Simulation summary

crystal	space group	experiment	theory	remark	bulk modulus [GPa]
Ni4MnAl3	Im-3m	-	SevenNet-l3i5 (machine-learned potential)	not the ground state	164
ordered Sn₀.₄Ge₀.₆Se₀.₄Te₀.₂S₀.₄	#8	-	SevenNet-l3i5 (machine-learned potential)	-	23
Sn2GeSi9	P31m	-	r2SCAN meta-GGA	-	81
NaLi3Cl4	Pm-3m	-	DFT (PBEsol)	-	33
Bi2TaNb3Ge4Sb2	I4mm	-	PET-OMat-S (machine-learned potential)	-	116
ordered Ga₀.₅In₀.₅N	#156	-	r2SCAN meta-GGA	-	160
Zn4Si3GeN8	P1	-	DFT (PBE)	-	165
Ag-Au compound AgAu	#123	-	MACE-MPA-0 (machine-learned potential)	-	103
Sn2CGe	R3m	-	DFT-LDA	-	78
β-germanium nitride	#176	bulk modulus = 218 GPa (β)	SevenNet-l3i5 (machine-learned potential)	-	166
Co-Ni-Cu compound CoNi₂Cu₂	#139	-	MACE-MPA-0 (machine-learned potential)	-	186
ordered Zn₀.₂₅Cd₀.₂₅Hg₀.₅S₀.₇₅Se₀.₂₅	#25	-	PET-MAD-S 1.6 (machine-learned potential)	-	57